Within r2SCAN, a neutral Sn-on-S antisite defect (next to 3 Sn) in a sheet of Pt1 S6 Sn2 (27-atom supercell, elemental reference states) is found to have an E_form of 3.00 eV.
Within AM05, a neutral Au-on-Ag antisite defect (site 1 of 3) in Ag3 Au4 Bi1 in Pmma (calculated in a cell of 32 atoms) (remark: doubtful) is found to have an electronic density of states near the Fermi level (within about 0.4 eV) of 0.275 states/eV per atom.
A neutral Co-on-Pt antisite defect (next to 4 Co and 8 Pt) in Co1 Mn1 Pt6 in P4/mmm (calculated in a cell of 32 atoms) was studied in r2SCAN+rVV10 (remark: not the ground state; doubtful), where its M_tot per cell equals 34.42 μ_B.
A 2D sheet of I4 Ti1 Zr1 in Cm (3 ML) was studied in rVV10 (remark: doubtful), where its E_vac − E_CBM equals 4.03 eV.
Sn-site Pb in SnC2O4 (tin(II) oxalate) in C2/c (1 out of 6) was studied in r2SCAN, where its computed largest energy gap near the Fermi level equals 2.787 eV and its computed energy gap between occupied and unoccupied states equals 2.787 eV.
A 2D sheet of Pd2 S3 Se1 in Pc (layer number N = 1) was studied in EV93, where its E_vac − E_CBM equals 4.02 eV.
Within OFR2, a neutral Al-on-Y antisite defect (next to 2 Al and 5 Ga) in Al1 Ga3 Y4 in Pmm2 (calculated in a cell of 32 atoms) is found to have an electronic density of states near the Fermi level (within about 0.4 eV) of 0.722 states/eV per atom.
C3 Ti2 W2 in C2/m was studied in SCAN+rVV10 (remark: doubtful: it includes the strain energy of another functional's geometry), where its heat of formation equals -0.58 eV per atom.
Within PBEsol+DMFT, Mn substituting for Hf (14-fold site) in Hf3GaC in Cmcm (8.33% Mn) is found to have a long-time d-shell moment in the paramagnet (maximum over sites) of 2.568 μ_B and a largest equal-time local magnetic moment of any d shell of 3.030 μ_B.
A neutral C interstitial in PdTe2 in Pnma (24-atom cell, Te-rich) was studied in HSE06 (remark: doubtful: it includes the strain energy of another functional's geometry), where its E_form equals 3.62 eV.
Ag2 Fe1 La5(010) surface in Pbam (6.1-Å-thick slab) was studied in MS-PBEl (remark: doubtful), where its electronic density of states near the Fermi level (within about 0.2 eV) equals 1.029 states/eV per atom.
Nb-site Mo in Ca2 La1 Nb1 O6 in Pc (1 out of 4) was studied in r2SCANh, where its computed largest energy gap near the Fermi level equals 2.301 eV, its computed energy gap between occupied and unoccupied states equals 1.541 eV, its M_tot per cell equals 1 μ_B and its largest local magnetic moment (spin contribution) equals 0.590 μ_B.
Within PBEsol, Se1 Zr2 in P63/mmc is found to have an electronic density of states near the Fermi level (within about 0.4 eV) of 0.598 states/eV per atom.
Within r2SCAN+rVV10+SOC, a neutral Te-on-S antisite defect (site 4 of 5) in Hf2 S5 Te3 Zr2 in P1 (24-atom supercell, elemental reference states) (remark: doubtful: it includes the strain energy of another functional's geometry) is found to have an E_form of 1.43 eV.
Within PBEsol, Al2 V5(100) surface in C2/m (4.6-Å-thick slab) is found to have an electronic density of states near the Fermi level (within about 0.2 eV) of 1.198 states/eV per atom.
Cu-site Mn in Co4 Cu1 Ni1 in P-6 (1 out of 6) was studied in r2SCAN (remark: doubtful), where its M_tot per cell equals 50.26 μ_B.